Calculated properties

bare (0001)-oriented cobalt surface, ordered monolayer of the phosphonic acid C12H27O3P (R-PO(OH)2 → RPO3* + H2, R = dodecyl), molecular coverage 3.81 nm⁻², 1 per periodic cell by optB88-vdW on rev-vdW-DF2 geometries (remark: not checked against measurements; uncertain by about 0.2 μB) => change in the ferromagnetic slab's spin moment on coating 0.2 μB per molecule